Simulation summary

- Rh4YSi2 in P4_2/mnm, Al_Si center, 1-in-8 replacement: PET-MAD-S 1.6 (machine-learned potential) substitutional energy 0.71 eV